- NdLuSc2O6 [Pmc21], (100) surface: r²SCAN surface energy 1.34 J/m2
- orthorhombic CaCu2Ga(011) [#62]: r²SCAN surface energy 1.05 J/m2